Computed values

According to r²SCAN on r²SCAN+rVV10 geometries, a Cl atom (bonded to Cl, and to Ti of the surface) of intact adsorbed Cl2 on TiO₂(101) (anatase, clean surface) (coverage 0.86 per nm²) (remark: less sure, as electrons probably drifted into a level that the hole pulls down) has a Cl Bader charge (core-hole state, incl. hole charge) of 0.37 e and a Bader electron gain ΔN of the adsorbate in response to core ionization (overestimates the transferred charge) of 0.40. At the RPBE ΔSCF on r²SCAN+rVV10 geometries level, a surface Mo atom (bonded to 10 Mo, and to 2 C of the adsorbate; level with the adsorbate-free surface's top heavy atom) beside intact adsorbed (2,4-dimethylpentadienyl)(ethylcyclopentadienyl)ruthenium on clean (110) surface of molybdenum (coverage 0.89 per nm²) (remark: its lab check passed, but had no case like this; partly dissociated, with a bond stretched by over 18%) shows a Mo 3d5/2 binding energy (referenced to the Fermi level, calibrated to one measured line) of 227.61 eV and a Mo 3d5/2 binding energy shift relative to the substrate peak of -0.28 eV. At the r²SCAN+rVV10 level, polar orthorhombic (Pca21) Hf0.5Zr0.5O2 with Y on 6.25% of the cation sites and H on 3.12% of the anion sites (stress-free, one quasi-random Hf15Zr15Y2O62H2 cell, single domain, axis 1 the long one and 3 along the polarization as counted from fluorite) (remark: not checked against measurements) shows a piezoelectric stress constant e33 of -1.44 C m⁻², a piezoelectric stress constant e31 of -1.40 C m⁻², a piezoelectric stress constant e32 of -1.59 C m⁻², a piezoelectric stress constant e15 of -0.18 C m⁻² and a piezoelectric stress constant e24 of 0.64 C m⁻². According to harmonic transition-state theory on RPBE//rev-vdW-DF2, MoBr₄* dissociation into MoBr₃* and Br* on the Si-terminated (112) surface of tetragonal MoSi₂ with 5.6 preadsorbed I atoms per nm² (1.24 nm² cell) (remark: the surface itself rearranges; the layer rearranges into a higher form than its reference, and a lower one may exist; the search may have missed a lower arrangement of the layer; may be too fast, as any rise to the separated fragments isn't counted; the reactant is unbound in this method, so this means little) has a log10 of the rate constant of the forward reaction in s⁻¹ at 200 °C of 2.5, a log10 of the rate constant of the forward reaction in s⁻¹ at 300 °C of 4.2 and a log10 of the rate constant of the forward reaction in s⁻¹ at 400 °C of 5.4. At the r²SCAN level, a Zn atom (bonded to 4 O; 2.69 Å from the defect) at an O vacancy holding two H (charge +2; as one H on metal and a hydroxyl; the missing O was bonded to 2 Ga and 2 Zn; nearest metals Zn at 1.5 Å, Ga at 1.9 Å, Zn at 2.2 Å, Ga at 2.3 Å and Ga at 3.3 Å) in amorphous 1:3:2 indium-gallium-zinc oxide (remark: not checked against measurements; a learned potential made the glass; without the cell's charged background, about 0.2 eV higher per unit of positive charge; with the core hole its sign may differ) shows an initial-state ΔBE(Zn 1s) vs. the Zn mean in the defect-free film of 0.30 eV and an initial-state Zn 1s core-level binding energy shift relative to the same atom in the defect-free structure of 0.04 eV. According to r²SCAN, a Ga atom (bonded to 4 O; 3.28 Å from the defect) at interstitial H (charge -1; as H on metal; nearest metals Ga at 1.6 Å, Ga at 1.8 Å, Ga at 2.8 Å, Ga at 2.9 Å and Ga at 3.0 Å) in amorphous form of Ga₂O₃ (remark: not checked against measurements; a learned potential made the glass; usually not the lowest form at this charge; without the cell's charged background, about 0.2 eV higher per unit of positive charge; with the core hole its sign may differ) has an initial-state ΔBE(Ga 1s) vs. the Ga mean in the defect-free film of 0.11 eV and an initial-state Ga 1s core-level binding energy shift relative to the same atom in the defect-free structure of -0.10 eV. At the r²SCAN level, interstitial Ca in cubic BAs (F-43m) (in the lowest form on its migration path) (remark: not checked against measurements) shows a one third of the trace of the isotropic elastic dipole tensor, Tr(P)/3, in the +2 charge state with the Fermi energy at the valence-band edge (positive if the defect expands the lattice) of 26.0 eV. According to rev-vdW-DF2, Co(PF₃)₄(ads) → Co(PF₃)₃(ads) + PF₃(ads) on mixed-terminated (Co/Si) CoSi₂(110) (remark: this method missed its lab check) has an Ea from the adsorbed reactant of 0.36 eV. At the rev-vdW-DF2 level, SiH₂I₂* → SiHI₂* + H* on Si-precovered Co/Si-terminated CoSi(100) (13.7 Si/nm²) (1.17 nm² cell) (remark: not checked against measurements) shows an energy of reaction with all species adsorbed separately of -1.03 eV. At the rev-vdW-DF2 level, CH₃C(CH₂)O* → CH₂C(CH₂)O* + H* on Pt(111) (remark: not checked against measurements) shows an energy of reaction with all species adsorbed separately of -0.22 eV. According to LAK on r²SCAN geometries, α-Ga2O3 (R-3c) with Sn on 1.56% of the Ga sites (6.5×10²⁰ cm⁻³) (periodic array of neutral dopants, at the undoped r2SCAN lattice, no spin-orbit coupling) (remark: the same calculation in HSE06 missed its lab check) has an optical effective mass for the same electron doping modeled by a rigid Fermi-level shift in the undoped host of 0.377 m₀ and an unscreened plasma energy of the undoped host in the rigid-band approximation at the same electron concentration of 1.54 eV. According to LAK on r²SCAN geometries, a Ga atom (bonded to 5 O; 3.23 Å from the defect) at an O vacancy with one H 2.2 Å away (charge -1; as H on metal; the missing O was bonded to 2 Ga and 1 Zn; the metals nearest to the vacant site are Ga at 1.4 Å, Ga at 1.6 Å, Zn at 2.4 Å, Ga at 2.7 Å and Zn at 3.1 Å) in amorphous Ga-Zn oxide (Ga:Zn = 5:1) (remark: such values missed their lab check; a learned potential made the glass; metals trap two of the electrons) has a gallium-71 quadrupolar coupling C_Q of 14.1 MHz. At the r²SCAN+rVV10 level, an isolated W adatom on one Pd layer pseudomorphic with Cu(100) (remark: this method missed its lab check on metal adatoms; a lower site may have been missed; the adatom is metastable, as it's lower once it enters or rearranges the surface; the adatom is partly embedded, or the surface buckles under it; the added element's arrangement is assumed) shows an adatom adsorption energy, E_ads = E(slab+atom) − E(slab) − E(atom) of -5.002 eV. According to PBE0-D3(BJ)//ωB97X-D3(BJ), the gas-phase dissociative ionization e⁻ + TeH(hmds) → Te(hmds) + H⁺ + 2 e⁻ (hmds: bis(trimethylsilyl)amido) (remark: not checked against measurements) has a minimum energy thermochemically required for the reaction at 0 K of 16.12 eV. According to r²SCAN, an O atom (neighbours Ga at 1.84 Å (which has 4 O), Zn at 1.94 Å (4 O), Zn at 1.98 Å (3 O), Zn at 2.30 Å (4 O); 2.55 Å from the defect) at interstitial H (charge -1; as H on metal; nearest metals Zn at 1.7 Å, Zn at 1.7 Å, Ga at 2.9 Å, Zn at 3.1 Å and Ga at 3.4 Å) in amorphous In-Ga-Zn oxide (In:Ga:Zn = 1:3:6) (remark: such values missed their lab check; a learned potential made the glass; usually not the lowest form at this charge) has a ¹⁷O C_Q of -3.14 MHz and a quadrupole asymmetry parameter η of 0.88. At the PBE0-D3(BJ) on r²SCAN+rVV10 geometries level, the reaction Si-O + CH3OH → Si-OCH3 + H-O of one molecule with one Si-O bond in porous organosilica glass (SiCOH) with Me/Si = 2/3 (simulation cell: Si₂₇C₁₈O₄₅H₅₄) (at one 1.61 Å bond picked as typical, with the attacked Si bonded to 4 O, and the leaving O to 2 Si at an angle of 143° to the bond) (remark: the same calculation in r2SCAN+rVV10 missed its lab check on reaction energies; the glass is a bond-switching model) shows a product-state energy with the free molecule plus empty glass as the zero of energy (negative = more stable) of 0.13 eV.